Calculated properties

Calculations on diffusion of tungsten along the Σ5 (310)[001] symmetrical tilt grain boundary in body-centered cubic molybdenum with PBEsol (remark: the same calculation in r2SCAN missed its lab check) yield an energy of the substitutional W above the most stable state of W there of 0.00 eV, an energy of the pair of substitutional W and a vacancy on Mo sites above the most stable state of W there of 2.01 eV and an energy of the W interstitial or interstitialcy above the most stable state of W there of 2.00 eV.